Calculated properties

| compound | space group | theory | result |
|---|---|---|---|
| monoclinic PtRh6V2 | C2/m, no. 12 | DFT (r2SCAN) | average QTAIM charge of V 1.29 e; average QTAIM charge of Rh -0.32 e; average QTAIM charge of Pt -0.69 e |
| tetragonal Bi2PtLa | P4/nmm, no. 129 | r²SCAN+rVV10 | average QTAIM charge of La 1.52 e; average QTAIM charge of Pt -1.00 e; average QTAIM charge of Bi -0.26 e |
| tetragonal Tl5Se2Br | I4/mcm, no. 140 | r²SCAN+rVV10 | average QTAIM charge of Tl 0.49 e; average QTAIM charge of Se -0.89 e; average QTAIM charge of Br -0.67 e |
| tetragonal HfCs4Se4 | I-42m, no. 121 | r²SCAN+rVV10 | average QTAIM charge of Cs 0.78 e; average QTAIM charge of Hf 1.93 e; average QTAIM charge of Se -1.27 e |
| tetragonal Zn3TaZr4 | P4/mmm, no. 123 | DFT (r2SCAN) | average QTAIM charge of Zr 1.06 e; average QTAIM charge of Ta -0.99 e; average QTAIM charge of Zn -1.08 e |
| tetragonal Pd9MnV2 | P4/mmm, no. 123 | DFT (r2SCAN) | average QTAIM charge of V 1.29 e; average QTAIM charge of Mn 0.95 e; average QTAIM charge of Pd -0.39 e |
| triclinic W2CuLi2O8 | P-1, no. 2 | r²SCAN+U | average QTAIM charge of Li 0.91 e; average QTAIM charge of Cu 1.33 e; average QTAIM charge of W 3.16 e; average QTAIM charge of O -1.18 e |
| tetragonal GaPd4Y2Ge3 | P-4m2, no. 115 | DFT (r2SCAN) | average QTAIM charge of Y 1.79 e; average QTAIM charge of Pd -0.87 e; average QTAIM charge of Ga 0.27 e; average QTAIM charge of Ge -0.12 e |
| monoclinic TaTi3N | C2/m, no. 12 | DFT (r2SCAN) | average QTAIM charge of Ti 1.08 e; average QTAIM charge of Ta -1.21 e; average QTAIM charge of N -2.04 e |
| Mg6RhAg3 | P21/m | DFT (r2SCAN) | average QTAIM charge of Mg 1.49 e; average QTAIM charge of Rh -3.38 e; average QTAIM charge of Ag -1.86 e |
| monoclinic CrLi2Cl4 | C2/m, no. 12 | r²SCAN+U | average QTAIM charge of Li 0.92 e; average QTAIM charge of Cr 1.37 e; average QTAIM charge of Cl -0.80 e |
| tetragonal Rh2MnV | P4/mmm, no. 123 | DFT (r2SCAN) | average QTAIM charge of V 1.13 e; average QTAIM charge of Mn 0.65 e; average QTAIM charge of Rh -0.89 e |
| RbCuAlF6 | Pnma | r²SCAN+U | average QTAIM charge of Rb 0.93 e; average QTAIM charge of Cu 1.48 e; average QTAIM charge of Al 2.64 e; average QTAIM charge of F -0.84 e |
| monoclinic Hf4BTe5 | C2/m, no. 12 | r²SCAN+rVV10 | average QTAIM charge of Hf 1.71 e; average QTAIM charge of B -2.27 e; average QTAIM charge of Te -0.91 e |
| monoclinic NiAgBr4 | P2/m, no. 10 | r²SCAN+U+rVV10 | average QTAIM charge of Ag 0.64 e; average QTAIM charge of Ni 1.02 e; average QTAIM charge of Br -0.42 e |
| AuSb3 | R-3m | r²SCAN+rVV10 | average QTAIM charge of Au -0.58 e; average QTAIM charge of Sb 0.19 e |
| cubic Ni6Dy3Si2 | Im-3m, no. 229 | DFT (r2SCAN) | average QTAIM charge of Dy 1.37 e; average QTAIM charge of Ni -0.52 e; average QTAIM charge of Si -0.43 e |
| orthorhombic C5H13NO | P212121, no. 19 | r²SCAN+rVV10 | average QTAIM charge of C 0.19 e; average QTAIM charge of H 0.11 e; average QTAIM charge of O -1.21 e; average QTAIM charge of N -1.15 e |
| tetragonal InAu4Ag3 | I4/mmm, no. 139 | DFT (r2SCAN) | average QTAIM charge of Ag 0.17 e; average QTAIM charge of Au -0.33 e; average QTAIM charge of In 0.81 e |
| Ag2F5 | C2/c | DFT (r2SCAN) | average QTAIM charge of Ag 1.43 e; average QTAIM charge of F -0.57 e |
| tetragonal HfK4Te4 | P42/nmc, no. 137 | r²SCAN+rVV10 | average QTAIM charge of K 0.80 e; average QTAIM charge of Hf 1.71 e; average QTAIM charge of Te -1.23 e |
| trigonal PbLiCsCl6 | P312, no. 149 | r²SCAN+rVV10 | average QTAIM charge of Cs 0.90 e; average QTAIM charge of Li 0.91 e; average QTAIM charge of Pb 1.78 e; average QTAIM charge of Cl -0.60 e |
| tetragonal Nb2La2O5S2 | I4/mmm, no. 139 | DFT (r2SCAN) | average QTAIM charge of La 2.00 e; average QTAIM charge of Nb 2.46 e; average QTAIM charge of O -1.27 e; average QTAIM charge of S -1.30 e |
| La2Rh2O7 | Fd-3m | DFT (r2SCAN) | average QTAIM charge of La 2.16 e; average QTAIM charge of Rh 1.64 e; average QTAIM charge of O -1.09 e |